Calculated properties

compound, symmetry, case, functional, remark, result
diamond cubic silicon, "Fd-3m, No. 227", "C interstitial complexed with a substitutional Ga impurity, charge 0, spin 1/2, about C2v symmetry, nucleus: Si with 4 Si at 2.36 to 2.37 Å, 4.95 Å from the atom with the most spin, mean of 4 alike", r²SCAN on HSE06 geometries, -, integrated spin magnetization in the atom's Voronoi volume 0.002 electrons
4H-SiC, P63mc, "N on C's site next to a vacancy of Si, 4H polytype, charge 0, spin 3/2, on the hexagonal site of C and the quasi-cubic site of Si, about Cs symmetry, nucleus: Si with 4 C at 1.85 to 1.89 Å, 1.85 Å from the atom with the most spin, mean of 4 alike", HSE06, a state with opposed spins is lower; not HSE06's ground state, integrated spin magnetization in the atom's Voronoi volume 0.012 electrons; integrated s spin density inside the atomic PAW sphere -0.004 electrons; p contribution to the site's PAW-sphere spin magnetisation -0.009 electrons; integrated d spin density inside the atomic PAW sphere 0.013 electrons
monoclinic HfO2, P21/c, "Ta on Hf's site, charge -1, spin 1, about C1 symmetry, nucleus: Ta with 7 O at 2.10 to 2.26 Å, part of the defect and with the most spin", DD-PBE0 on HSE06 geometries, -, integrated spin magnetization in the atom's Voronoi volume 1.259 electrons
alpha-quartz silica, "P3221, No. 154", "Mg substitutional on Si complexed with an As substitutional on Si, charge 0, spin 1/2, about C1 symmetry, nucleus: Si with 4 O at 1.61 to 1.63 Å, 3.77 Å from the atom with the most spin", DD-PBE0 on HSE06 geometries, "HSE06, which gave the structure, may spread the hole too far", integrated spin magnetization in the atom's Voronoi volume 0.000 electrons